{"compound": "m-HfO₂(010) with TiN(001) top and bottom electrodes", "system": "interstitial H (3.1 Å into the electrode from the electrode's outer plane; nearest its centre are H at 0.0 Å, Ti at 1.7 Å and Ti at 1.7 Å) in a stack", "method": "PBEsol on r2SCAN geometries", "remark": "atoms' shifts narrowly missed their lab check; one small model of the interface; the stack has a lower, rebuilt form", "defect-induced Ti 2p core-level binding energy shift (initial-state approximation, mean of 2 atoms at 1.7 Å from the defect centre) [eV]": -0.07, "defect-induced Ti 2p core-level binding energy shift (initial-state approximation, mean of 2 atoms at 1.9 Å from the defect centre) [eV]": 0.03, "defect-induced N 1s core-level binding energy shift (initial-state approximation, mean of 2 atoms at 1.9 Å from the defect centre) [eV]": 0.00, "defect-induced N 1s core-level binding energy shift (initial-state approximation, mean of 2 atoms at 2.0 Å from the defect centre) [eV]": -0.04, "defect-induced N 1s core-level binding energy shift (initial-state approximation, mean of 6 atoms at 3.4 Å from the defect centre) [eV]": -0.02, "defect-induced initial-state Ti 2p core-level shift for one atom 3.4 Å from the defect center [eV]": 0.06}